Computed values

ordered ZnSe$_{0.25}$Te$_{0.75}$ (Pmm2) / LDA+U (remark: doubtful) / hole effective mass (harmonic mean over directions) 0.224 m_0
Sc$_2$SnSi$_3$O$_{11}$ (P1) / r2SCAN+rVV10 (remark: doubtful) / hole effective mass (harmonic mean over directions) 5.031 m_0
Rb$_2$PdF$_3$Br (Amm2) / r2SCAN+SOC (remark: doubtful) / hole effective mass (harmonic mean over directions) 2.475 m_0
MgZnSe2 (Pmma) / PBEsol (remark: doubtful) / hole effective mass (harmonic mean over directions) 0.288 m_0
HfPtSi (F$\bar{4}$3m) / SCAN / hole effective mass (harmonic mean over directions) 0.437 m_0
B$_2$NP (P$\bar{4}$m2), +2.4% biaxial strain in the (001) plane / PBEsol (remark: doubtful: the gap is so narrow that the bands may be inverted) / hole effective mass (harmonic mean over directions) 0.278 m_0
Rb$_3$OI (Pm$\bar{3}$m) / WC / hole effective mass (harmonic mean over directions) 0.986 m_0
potassium metagallate (P6$_3$/mmc) / LDA (remark: doubtful) / hole effective mass (harmonic mean over directions) 1.516 m_0